First-principles data

According to GGA-PBEsol, cubic CoNiBe2 (space group Fm-3m) has a resistivity at 300 K of a square wire 8 nm wide of 14.2 μΩ cm.